DFT results

At the r²SCANh level, Ag8Cu8AuAl15S32 [P-4] shows a magnetic moment of 0.03 μB/atom.
At the r²SCAN level, AlSi2C2N [Pmn21] shows an energy relative to the most stable decomposition products of 43 meV per atom.
At the r²SCAN+rVV10, against HSE06's band edges level, interstitial H in AlNbSe2I5 [C2/m] shows a defect donor level below the conduction band edge of 1.69 eV, an acceptor level above the VBM of 0.29 eV, a depth of the deepest CTL from the closest band edge of 0.29 eV and a H⁺ interstitial formation energy at the top of the valence band (chemical potential from H$_2$ gas) of 1.38 eV.
According to r²SCAN, Ruddlesden-Popper Ba2ZrO4 [I4/mmm] has a heat of formation of -3.38 eV atom⁻¹.
At the r²SCAN+rVV10 level, the triclinic Be$_2$GdHg$_{16}$LiSe$_{20}$ (210) surface [#1] shows a surface formation energy of 0.36 J/m².
According to r²SCAN, the orthorhombic Ga$_2$Zr (110) surface [#65] has a work function Φ of 4.54 eV.
At the r²SCAN+rVV10 level, the (103) surface of InGaAs2 [P-42c] shows a surface formation energy of 0.89 J/m².
According to r²SCAN+rVV10, SrPdO3 [P63cm] has a calculated electronic band gap of 1.80 eV.
According to r²SCAN, orthorhombic BaS$_3$Sb$_6$Sc$_6$Sr$_2$Zr$_6$ [#71] has a density of 5.53 g/cc, an energy relative to the most stable decomposition products of 47 meV per atom, a cohesive energy (E$_{coh}$) of 4.87 eV atom⁻¹ and a density of states at the Fermi energy of 0.66 per eV per atom.
At the HSE level, monoclinic O$_2$Sc$_2$Se [#11] shows a calculated direct gap E$_g$^dir of 3.47 eV, a calculated E$_g$^SOC of 2.96 eV, a density of 4.33 g/cc and an energy relative to the most stable decomposition products of -3 meV per atom.
At the BEEF-vdW level, rhombohedral FeMn$_2$O$_8$V$_3$ [#160] shows a heat of formation of -1.95 eV atom⁻¹.
At the r²SCAN+rVV10 level, tetragonal AgLiLu$_2$Te$_4$ [#81] shows a density of 7.16 g/cc, an energy relative to the most stable decomposition products of 34 meV per atom and a cohesive energy (E$_{coh}$) of 4.19 eV atom⁻¹.
According to optB86b-vdW, RuBr2 [P-3m1] has a calculated electronic band gap of 0.74 eV.
At the HSE level, tetragonal CsNbO$_6$Te [#91] shows an average volume per atom of 15.2 A^3/atom.
At the r²SCAN+rVV10 level, Cs2Li4SrGe16Si8P24 [P4/m] shows a magnetic moment of 0.00 μB/atom.
According to r²SCAN, Th3SnO7 [P4/nmm] has a magnetic moment of 0.00 μB/atom.
According to r²SCAN+U, at the ground state's structure, tetragonal BaGaLiMgN$_4$Si [#82] (site: Ba1) has an estimated depth of the Ce³⁺ 5d level below the conduction band edge of 0.86 eV.
At the r²SCAN+rVV10 level, LiBa2Sr2BiTe3 [P63/mmc] shows a density of 5.20 g/cc, an energy relative to the most stable decomposition products of 10 meV per atom and a cohesive energy (E$_{coh}$) of 3.93 eV atom⁻¹.
According to DD-r²SCANH with spin-orbit coupling, Li2Ba2SrCaSi2N6 [Cc] has a minimum direct energy gap less the fundamental gap with the dielectric-dependent hybrid DD-r²SCANH of 0.00 eV.
At the HSE level, SrPt4P6 [R-3] shows a calculated electronic band gap of 1.19 eV.
According to r²SCAN, the triclinic Hf$_{15}$O$_{32}$Pb ($\bar{3}$11) surface [#1] has a surface formation energy of 1.26 J/m².
According to r²SCAN, hexagonal Hf$_5$MnSb$_3$ [#193] has a largest atomic magnetic moment of 2.65 μ_B, a μ$_{0M}$ of 0.11 T, a magnitude of the spin polarisation of the Fermi-level density of states of 14 % and an E(lowest non-FM order) − E(FM) of 32 meV per magnetic atom.
At the HSE level, tetragonal Gd$_2$H$_5$Lu$_2$O$_5$Sc [#119] shows a calculated direct gap E$_g$^dir of 4.45 eV, a calculated E$_g$^SOC of 4.23 eV, a density of 7.54 g/cc and an energy relative to the most stable decomposition products of 42 meV per atom.
At the r²SCAN level, triclinic LiMgO$_{16}$Sn$_2$Ta$_3$W [#1] shows an average volume per atom of 11.5 A^3/atom.
According to HSE06, as a correction to r²SCAN+rVV10, the (0001) surface of LaTh2ON3 [R-3m] has an IP (HSE06) of 4.01 eV and an electron affinity (EA) from the HSE06 hybrid functional of 1.74 eV.
According to r²SCAN+rVV10, orthorhombic BiMnS$_4$Sb [#36] has a heat of formation of -0.58 eV atom⁻¹.
At the r²SCAN+rVV10 level, orthorhombic AgS [#61] shows a bulk modulus of 65 GPa.
At the r²SCAN+rVV10 level, orthorhombic GeLi$_2$MgSe$_4$ [#31] shows an average volume per atom of 23.9 A^3/atom.
According to r²SCAN+rVV10, MoO3-II [P21/m] has a bulk modulus of 61 GPa.
At the r²SCAN+rVV10 level, tetragonal ordered Mg$_{0.8}$Zn$_{0.2}$S [#87] shows an average volume per atom of 17.2 A^3/atom.
According to r²SCAN, orthorhombic As$_2$Ti [#62] has a heat of formation of -0.69 eV atom⁻¹.
According to a search for surface states (r²SCAN+rVV10), orthorhombic In$_2$MgTe$_4$ [#31] has a calculated energy range of the band gap covered by surface states of 0.11 eV, a calculated intrusion of filled surface bands into the bulk gap of 0.11 eV and a calculated in-gap extent of unoccupied surface states below the bulk CBM of 0.00 eV.